Within ωB97X-D3(BJ), gaseous WCl5(NEt2)⁻ (doublet, anion of: pentachloro(diethylamido)tungsten) is found to have a largest Cl-W-N angle of 180 degrees.